{"compound": "GaN", "system": "vacancy–H complex (V(Ga)–H(i)), charge +1, spin 3/2, about Cs symmetry, nucleus: Ga with 4 N at 1.93 to 1.94 Å, 1.94 Å from the atom with the most spin, mean of 2 alike, the higher in isotropic coupling's size of 2 such", "method": "DD-PBE0 on HSE06 geometries", "remark": "a state with opposed spins is lower; the ground state is unsure; the isotropic part lacks core polarization", "isotropic ⁶⁹Ga hyperfine coupling a [MHz]": -34.6, "axial ⁶⁹Ga hyperfine coupling b (A∥ = a + 2b) [MHz]": -0.45}